α-cristobalite SiO2(101) with 4.9 single silanols per nm², reaction O-Zr(MeCp)2(OMe)* + H2O → O-Zr(MeCp)2(OH)* + MeOH (co-reactant's ligand exchange; following O-H* + Zr(MeCp)2Me(OMe) → O-Zr(MeCp)2(OMe)* + CH4; the grafted Zr is bonded to one O of the surface), 1.63 nm² cell by rev-vdW-DF2//r²SCAN+rVV10 (remark: not checked against measurements) => adsorption energy E_ads of the reactant (negative = exothermic) -0.50 eV, reaction energy after byproduct desorption, relative to the separated reactants 0.03 eV, reaction energy ΔE at the best site sampled, with reactants and products at infinite separation -0.05 eV, reaction energy ΔE from non-interacting reactants to adsorbed products, desorption not included -0.41 eV, desorption energy E_des of the gaseous product 0.44 eV
SiHCl3 adsorbed on Si-terminated CoSi2(111) precovered with 3.4 (EtCp) per nm², 1.49 nm² cell by r²SCAN+rVV10//rev-vdW-DF2 (remark: the same calculation in rev-vdW-DF2 missed its lab check on clean surfaces; the layer has a lower arrangement that the search missed; the clean surface's cell may differ in width) => adsorption energy penalty vs. the clean surface (positive = weaker binding) -0.03 eV
amorphous In-Zn-O with In:Zn = 1:3, In atom (bonded to 5 O; 2.60 Å from the defect) at interstitial H (charge +1; as a hydroxyl; nearest metals Zn at 2.3 Å, Zn at 2.4 Å, In at 2.6 Å, In at 2.8 Å and In at 2.9 Å) by r²SCAN (remark: such values missed their lab check, which had only other elements; a learned potential made the glass) => ¹¹⁵In quadrupolar coupling constant C_Q -210 MHz, quadrupole asymmetry parameter η 0.82
gaseous PdH, name: palladium monohydride by binary-encounter-Bethe (BEB) theory on G0W0 levels//ωB97X-D3(BJ) (remark: not checked against measurements) => 70 eV total electron ionisation (EI) cross-section 7.63 Å², 100 eV total electron ionisation (EI) cross-section 7.47 Å², 200 eV total electron ionisation (EI) cross-section 6.14 Å², 500 eV total electron ionisation (EI) cross-section 3.75 Å², 1000 eV total electron ionisation (EI) cross-section 2.31 Å²
intermediate formed when MoOF4 undergoes gas-phase ligand exchange with Al(C2H5)3 to yield MoO(C2H5)F3 and Al(C2H5)2F, singlet, with both the reactant and the product bonds by PW6B95-D3(BJ)//ωB97X-D3(BJ) (ωB97X-V for some structures) (remark: not checked against measurements) => ΔH_298 with respect to the isolated reactants -75.2 kJ mol⁻¹
cubic perovskite SrTiO3, substitutional rhenium impurity at the strontium site, μi = μi(pure element) for every species by HSE (remark: a hybrid suits this metal reservoir poorly; not checked against measurements) => defect formation energy E^f for a mid-gap Fermi level 3.95 eV, q minimizing the formation energy E_f(q) at EF = Eg/2 above the VBM 4 e, charge-state +4 formation energy (EF at the VB maximum) -2.71 eV, charge-state +2 formation energy (EF at the VB maximum) 2.11 eV, charge-state +1 formation energy (EF at the VB maximum) 5.18 eV
splitting of surface-bound Si2H6 into surface-bound SiH3SiH2 and one hydrogen adatom on the Si termination of C54-TiSi2(111) precovered with C6H6 at an areal density of 1.7 nm⁻², surface cell area 1.82 nm² by rev-vdW-DF2 (remark: not checked against measurements; an adsorbed state may be short-lived; it may split as it lands) => ΔEr (each adsorbed species calculated separately) -0.25 eV
β-Si3N4 (P63/m), Mg on Si's site next to Ti on Si's site, charge -1, spin 1/2, about C1 symmetry, nucleus: Mg with 4 N at 1.93 to 2.02 Å, part of the defect, 2.02 Å from the atom with the most spin by r²SCAN on HSE06 geometries (remark: the isotropic part lacks core polarization) => ²⁵Mg Fermi contact term a_iso 2.62 MHz, ²⁵Mg axial hyperfine parameter b (A∥ = a + 2b) -0.14 MHz
Nb diffusion along the coincidence interface of Ir(111) with Ti-terminated TiN(111), matched at 16:13 surface cells, rotated by 13.9°, TiN strained by 0.8% and 0.8% by RPBE (remark: the same calculation in r2SCAN missed its lab check; an idealized interface; metastable, as the host can rebuild around the defect) => energy of the Nb–vacancy complex on Ir sites above the most stable Nb configuration there 0.90 eV
gas-phase reaction W(CH3O)Cl4 + CH3OH → W(CH3O)2Cl3 + HCl by ωB97M-V//ωB97X-D3(BJ) => κ_Eck at 100 °C for the highest-lying TS 1, κ_Eck at 200 °C for the highest-lying TS 1, κ_Eck at 300 °C for the highest-lying TS 1, κ_Eck at 400 °C for the highest-lying TS 1
amorphous oxide with a metal composition of In:Ga:Zn = 3:2:1, Ga atom (with a share of the trapped electrons; neighbours O at 1.86, 1.89 and 1.92 Å; nearest metal In at 2.62 Å; 2.09 Å from the defect) at an O vacancy holding one H (charge -1; as H on metal; the missing O was bonded to 2 In, 1 Ga and 1 Zn; nearest metals Ga at 2.1 Å, In at 2.1 Å, Zn at 2.5 Å, In at 2.5 Å and In at 3.6 Å) by r²SCAN ΔSCF (remark: not checked against measurements; a learned potential made the glass; metals trap two of the electrons, and in HSE06 such forms are almost never as stable as charge +1; includes a lasting rearrangement of the glass; without the cell's charged background, about 0.2 eV higher per unit of positive charge) => XPS chemical shift ΔEb of the Ga 2p level relative to its mean in the defect-free film -0.21 eV
bare monoclinic-phase HfO2 (001) substrate, Cl atom (bonded to Al) of intact adsorbed AlCl3, 0.95 nm⁻² coverage by r²SCAN ΔSCF on r²SCAN+rVV10 geometries (remark: its lab check passed, but had no case like this; the surface is metastable, as it has a lower form; at best metastable, as a reacted form is lower) => binding energy Eb of the chlorine 2p3/2 level with respect to the vacuum level of the surface without adsorbates (calibrated to one measured line) 203.51 eV
bare monoclinic WO3(001), ordered monolayer of the thiol C11H25NS (R-SH → RS* + H*, R = 11-aminoundecyl, H* on a surface anion) by optB88-vdW on rev-vdW-DF2 geometries (remark: not checked against measurements; a small difference, which magnifies errors; at one density or more, protons moved, so the layer isn't quite the equation's product) => differential reaction energy per molecule from 1.84 to 3.69 molecules/nm² (negative = favorable) -2.4 eV
Si-Si scission of Si(NH2)3-SiH3 by HF2⁻, aqueous phase, Si-rich SiN_x cluster model, 3 additional explicit H₂O, etchant at 1 mol L⁻¹, alternative pathway (associative) rather than the lowest found by r²SCAN-D4/SMD//B3LYP-D4 (remark: this method missed its lab check) => Δ‡G at 25 °C (greatest increase from the reactants or any preceding local minimum) 80.9 kJ mol⁻¹
hydrogen abstraction from CH3CH2OH* by acac*, yielding CH3CH2O* and Hacac*, on Cu(111), Hacac: acetylacetone (enol), acac: acetylacetonate by rev-vdW-DF2 (remark: this method missed its lab check; a lower minimum lies just before the saddle) => energy barrier measured from the isolated adsorbed reactants 0.06 eV
InSb (F-43m) with Cd replacing 1.56% of the In atoms (2.3×10²⁰ cm⁻³), regular array of uncharged dopant atoms, r2SCAN+rVV10-optimized cell of the undoped host, spin-orbit effects omitted by r²SCAN (remark: the same calculation in HSE06 missed its lab check) => increase in the optical gap ΔEg,opt (undoped host, rigid bands, equal hole density) 0.257 eV, hole optical mass from rigid-band filling of the pure host to the same carrier concentration 0.364 m_0, ħω_p (unscreened, undoped host in the RBA, equal hole density) 0.924 eV
clean (110) surface of molybdenum, gain peak (mostly the Si-H stretch of SiH bonded to four Mo) in the infrared difference spectrum (after less before, reacting groups only, field normal to the surface, 20 cm-1 line width) of the step SiH3* → SiH2* + H* (earlier: SiH4 dissociates at its bond to H), cell area 1.1 nm² by r²SCAN+rVV10 (remark: such values missed their lab check in r2SCAN+rVV10; the product may have lower forms) => harmonic normal-mode frequency 2180 cm-1
aqueous acid attack by H3O⁺ on cluster-modeled GaN (GaF2(H2O)-NHGa(OH)2(H2O)) with hydrolytic Ga-N bond rupture, hydrolysis in 1 M etchant with 3 extra explicit solvent waters by PBE0-D3(BJ)/SMD//B3LYP-D4 (remark: this method missed its lab check; includes the metal's uptake of water; the metal may hold too few waters; forms with a further bridge, which can be much lower, were left out) => reactant-complex free energy at 25 °C, referenced to the free reactants -10.7 kJ mol⁻¹, free-energy level of the transition state relative to the separated reactants, Ga-N bond scission with H transfer, 25 °C 57.3 kJ mol⁻¹, G(product complex) − G(separated reactants) at 25 °C -40.0 kJ mol⁻¹
gas-phase dissociative electron attachment e⁻ + AsMe2(NHtBu) → AsMe(NHtBu)⁻ + CH3 by B2GP-PLYP-D3(BJ)//ωB97X-D3(BJ) (remark: not checked against measurements) => thermochemical threshold Eth(0 K) 1.92 eV
solid C10H24Cl2GeN6 (SMILES CN(C)C(=[N][Ge]([Cl])([Cl])[N]=C(N(C)C)N(C)C)N(C)C), 4 formula units per primitive cell of the P21/c molecular crystal by r²SCAN+rVV10//rev-vdW-DF2 (remark: the same calculation in rev-vdW-DF2 missed its lab check on differences between like compounds; melting and decomposition are ignored) => log₁₀[p_vap(25 °C)/Pa] -6.3, log₁₀[p_vap(125 °C)/Pa] -0.2, log₁₀[p_vap(175 °C)/Pa] 1.8, log₁₀[p_vap(225 °C)/Pa] 3.4, T_sub(P_vap = 1 Torr) 458 K
the reaction Ta(NH)Cl4* → TaCl4* + NH* on N-terminated ε-TaN(10-11) by harmonic transition-state theory on optB88-vdW//rev-vdW-DF2 (remark: the same calculation in rev-vdW-DF2 missed its lab check on barriers; a bond is so stretched that an adsorbate may be little more than its pieces; the saddle has no imaginary mode on a rigid slab; the barrier may be too low, as DFT didn't follow the whole path) => 200 °C forward rate constant, log10(k/s⁻¹) 3.4, 300 °C forward rate constant, log10(k/s⁻¹) 5.0, 400 °C forward rate constant, log10(k/s⁻¹) 6.1
the aqueous cleavage of the Si-N bond of Si(NH2)2(OH)-NHSiH3 (a cluster model of silicon nitride) by H3PO4, 6 further explicit waters, etchant at 1 mol/L, an alternative to the lowest path found, associative path by ωB97M-V/SMD//B3LYP-D4 (remark: this method missed its lab check; rough, as a constrained structure stands in for a saddle; ωB97M-V's Si-N barriers are far below those from measured etch rates) => Δ‡G at 25 °C (greatest increase from the reactants or any preceding local minimum) 65.3 kJ mol⁻¹
amorphous In-Zn-O with In:Zn = 2:1, In atom (neighbours O at 2.01, 2.07, 2.11 and 2.44 Å; H at 1.82 Å; nearest metal Zn at 2.97 Å; 1.82 Å from the defect) at an O vacancy holding one H (charge 0; as H on metal; the missing O was bonded to 3 In; nearest metals In at 2.1 Å, In at 2.2 Å, In at 2.8 Å, In at 2.9 Å and In at 3.5 Å) by HSE06 on r²SCAN geometries (remark: not checked against measurements; a learned potential made the glass; the structure isn't a minimum in HSE06; this method's Ga and In couplings were 30 to 70% too small in two measured radicals; the isotropic part lacks core polarization; this form is never the stable one in HSE06) => isotropic hyperfine parameter a for In-115 61.7 MHz, principal hyperfine parameter Aii of ¹¹⁵In (smallest in magnitude) 57.2 MHz, middle eigenvalue of the In-115 hyperfine matrix (ordered by magnitude) 57.8 MHz, largest-magnitude principal value of the ¹¹⁵In hyperfine tensor 70.1 MHz
C (Fd-3m), defect pair of substitutional oxygen and a lattice vacancy, total magnetic moment 0 μB for q = +2 and 1 μB for q = +1 by DD-r²SCAN + one-dimensional multiphonon theory with HSE06 coupling (remark: may be a broken-symmetry spin state; such values missed their lab check badly, and real capture can be far faster) => hole capture cross-section σp at 300 K via direct multiphonon emission, defect charge q = +1 before capture 4.2e-19 cm²
clean (111) surface of aluminum, band of the umbrella of CH3 bonded to Si (3 modes per cell) at the reacting site before the step SiMe3* → SiMe2* + Me* (earlier: SiMe3(NMe2) dissociates at its bond to NMe2), cell area 1.1 nm² by GGA-PBEsol (remark: such values missed their lab check in r2SCAN+rVV10) => intensity-weighted centroid of the harmonic frequencies 1190 cm-1
amorphous GeSe2, one Xe atom, at one cell's bottleneck, centred 2.17 Å from the nearest atom of the undisturbed glass, closest contact Xe to Se 3.50 Å by PBE0-D3(BJ) on r²SCAN+rVV10 geometries (remark: not checked against measurements; a learned potential made the glass; the top is approximate, as no saddle converged) => ETS − E_gas for permeation (TS: highest point of the easiest path through the glass, gas: free-gas reference state) 0.81 eV, overall diffusion barrier along the optimal minimum-energy path (MEP) through the glass, referenced to the lowest-energy site 1.21 eV
AlN(10-10), with one NH2 on each top Al and one H on each top N, Ga atom (bonded to 3 C, and to N of the surface) of intact adsorbed GaMe3, coverage 1.08 per nm² by r²SCAN+rVV10 => minimum Ga–C bond length 1.98 Å, d_max(Ga–C) 2.00 Å, gallium–nitrogen bond distance to the surface 2.14 Å, height h above the top non-H atom of the adsorbate-free slab 1.9 Å
clean TiN(100) surface, one impact of a neutral 25 eV Ar atom, normal incidence, impact parameter 1.08 Å to a topmost N and 1.12 Å to Ti at 0.2 Å below the top, T = 0 K, at maximum force on the projectile by RPBE on r²SCAN geometries (remark: not checked against measurements; one trajectory, not a mean) => potential energy relative to the slab at rest and the projectile at infinity 14.45 eV
the reaction Hf(N(CH3)2)Cp(NH)* + H* → HfCp(NH)* + HN(CH3)2* on Hf/N-terminated HfN(100) by RPBE//rev-vdW-DF2 (remark: a lower minimum lies just before the saddle) => energy barrier measured from the isolated adsorbed reactants 1.94 eV
amorphous In-Zn-O with In:Zn = 1:5, Zn atom (bonded to 4 O; 3.27 Å from the defect) at an O vacancy holding two H (charge 0; as two H on metals; the missing O was bonded to 2 In and 2 Zn; nearest metals Zn at 2.1 Å, Zn at 2.1 Å, In at 2.2 Å, In at 2.8 Å and Zn at 3.2 Å) by r²SCAN (remark: such values missed their lab check; a learned potential made the glass) => zinc-67 quadrupolar coupling C_Q 19.3 MHz, quadrupole asymmetry parameter η 0.81
SiO2 on 4H-SiC(1-100), O atom (bonded to 1 H at 0.96 Å and 1 Si at 1.64 Å with an angle of 114°; bonded to the added H; 1.7 Å into the amorphous SiO2 from the interface) at interstitial H (charge 0; spin moment 1 μB; 1.8 Å into the amorphous SiO2 from the interface) in a stack by HSE06 ΔSCF (remark: atoms' shifts narrowly missed their lab check; one small model of the interface; the mean of any spin-split line; its carriers may lie in a trap of the stack's own; the H stays a proton, with its electrons on the stack's own atoms) => ΔEB(O 1s) relative to the same atom in the defect-free system 0.17 eV
anatase TiO2 (101) (bulk I41/amd, free-standing slab, 6 cation layers), 2×1, bare film, 2 substitutional N on O sites and 1 O vacancy in each 39 Å² cell, dopants in the surface-most cation layer by one-shot HSE06 on r²SCAN+rVV10 orbitals and geometries (remark: not checked against measurements; one-shot gaps come out too wide in this compound; the k-mesh can miss a band edge) => electron affinity (E_vac − EC), near-dopant face 3.41 eV, EA (far face) 4.24 eV, calculated E_gap (counting any surface states) 3.42 eV